C<sub>14</sub>H<sub>8</sub>N<sub>4</sub>S<sub>6</sub> (P-1, no. 2)
functional: r²SCAN+rVV10
m<sub>e</sub>* along a: 1.7 m_0
electron effective mass m* along a direction tilted 4° from the reciprocal axis b*: 14 m_0

WNaRbS<sub>4</sub> (P2<sub>1</sub>/m, no. 11)
functional: r²SCAN+rVV10
conduction-band effective mass along b: 0.60 m_0
electron effective mass at 12° from [10−1]: 1.4 m_0
electron effective mass at 6° from [101]: 2.3 m_0

Na3Al2(PO4)2F3 (Cmc21)
functional: DFT (r2SCAN)
m<sub>e</sub>* along a: 0.52 m_0
conduction-band effective mass along b: 0.55 m_0
electron mass parallel to the c-axis: 0.56 m_0

Cd<sub>2</sub>Cu<sub>2</sub>Sr<sub>3</sub>P<sub>4</sub> (P-3m1, no. 164)
functional: DFT (r2SCAN)
in-plane electron effective mass m*<sub>ab</sub>: 0.63 m_0
electron mass parallel to the c-axis: 0.59 m_0